Simulation summary

r²SCAN run on low-density amorphous InGaZnO₄ (4.75 g/cm³), O vacancy with two H 3.0 Å away (charge +1; as H2; the missing O was bonded to 1 Ga and 2 Zn; the metals nearest to the vacant site are Ga at 1.8 Å, Zn at 2.6 Å, Zn at 2.8 Å, In at 3.1 Å and Ga at 3.7 Å) (remark: not checked against measurements; a learned potential made the glass; the structure isn't a minimum in HSE06; this form is never the stable one in HSE06) finished: standard deviation of the whole ESR pattern from In, Ga and H hyperfine splittings = 118.4 mT, standard deviation of the whole ESR pattern from In, Ga and H hyperfine splittings (without the nucleus that adds most) = 3.3 mT, participation ratio of the spin (as a share of a cell of about 170 atoms) = 0.023